DFT results

1. MnRhNiAl (space group Pmmm): rMS-RPBEl DOS within ~0.2 eV of E_F 0.330 states/eV per atom, average electron speed at the Fermi level 4.966 10⁵ m/s, spin polarization near the Fermi level 21.85 %, highest spin moment of any atom 3.681 μ_B
2. Sr2PtCu (space group P6_3/mmc), -1.5% biaxial strain in the (0001) plane: PBEsol DOS within ~0.2 eV of E_F 0.679 states/eV per atom, strain energy per atom 4.739 meV per atom, mean biaxial stress (tension positive) -1.655 GPa
3. MoTa2Nb4 (space group C2/m), at 3 GPa: PBEsol DOS within ~0.2 eV of E_F 1.110 states/eV per atom
4. VW2Se4Te2 (space group P3m1), on the lattice of TaW2Se4Te2: LDA DOS within ~0.2 eV of E_F 0.358 states/eV per atom, spin polarization near the Fermi level -8.09 %, highest spin moment of any atom 0.623 μ_B